Simulation summary

## hexagonal ErPtAs (P6_3/mmc), (10-14) facet
RPBE results
adsorption energy of H by RPBE: -0.43 eV
adsorption energy of CH3 by RPBE: 0.61 eV
adsorption energy of H less that of CH3 by RPBE: -1.03 eV

## tetragonal TbNi2Sb2 (P4/nmm), (112) facet
RPBE results
adsorption energy of H by RPBE: -0.41 eV
adsorption energy of CO by RPBE: -1.34 eV
adsorption energy of H less that of CO by RPBE: 0.93 eV

## monoclinic Bi4SbS7 (Cm), (001) facet
RPBE results
remark: relaxed again to a c axis 14% longer than its try's
adsorption energy of H by RPBE: 0.28 eV

## cubic Au2HfAl (Fm-3m), (110) facet
RPBE results
adsorption energy of H by RPBE: -0.19 eV
adsorption energy of O by RPBE: -1.66 eV
adsorption energy of H less that of O by RPBE: 1.47 eV

## orthorhombic USn2 (Cmmm), (010) facet
RPBE results
adsorption energy of H by RPBE: 0.10 eV

## orthorhombic ScIn2 (Cmmm), (131) facet
RPBE results
adsorption energy of H by RPBE: -0.45 eV
adsorption energy of OH by RPBE: -1.59 eV
adsorption energy of H less that of OH by RPBE: 1.13 eV

## monoclinic La2IrGe (P2_1/m), (10-1) facet
RPBE results
adsorption energy of H by RPBE: -0.89 eV
adsorption energy of CH3 by RPBE: 0.37 eV
adsorption energy of H less that of CH3 by RPBE: -1.26 eV

## stannite Cu2HgSnTe4, (001) facet
RPBE results
adsorption energy of H by RPBE: 1.06 eV
adsorption energy of OH by RPBE: 1.28 eV
adsorption energy of H less that of OH by RPBE: -0.23 eV

## MgNb3Ru4 (Im-3m), (110) surface, slab: large
RPBE results
adsorption energy of H by RPBE: -0.69 eV
adsorption energy of N by RPBE: -1.66 eV
adsorption energy of H less that of N by RPBE: 0.979 eV

## orthorhombic Ti3ZnN (Cmcm)
RPBE results
remark: −0.92 eV on another face
adsorption energy of H by RPBE: -0.576 eV

## tetragonal La5InSe4 (I4/m), (310) facet
RPBE results
adsorption energy of H by RPBE: -0.14 eV

## tetragonal BaAg9Zn2 (I4_1/amd), (210) facet
RPBE results
remark: relaxed again to a volume 8% larger than its try's
adsorption energy of H by RPBE: 0.078 eV
adsorption energy of CO by RPBE: -0.13 eV
adsorption energy of H less that of CO by RPBE: 0.21 eV